According to HSE06 hybrid DFT, the (001) facet of CaRu4Sn6 (space group I-42m) (4.9 Å film) (remark: doubtful: it includes the strain energy of another functional's geometry) has a surface energy of 1.49 J/m2.
At the r2SCAN meta-GGA level, TiRuP (space group P31m) shows a density of states within about 0.4 eV of the Fermi level of 0.609 states/eV per atom.
At the DFT (PBEsol) level, Nb10Si6C (space group P-31m) shows a density of states within about 0.4 eV of the Fermi level of 0.470 states/eV per atom.
At the rMS-RPBEl level, As substituting for N (next to 3 Nb and 3 V) in Nb3V2N5 (space group P-6m2) (1 in 20) shows a density of states within about 0.4 eV of the Fermi level of 0.203 states/eV per atom.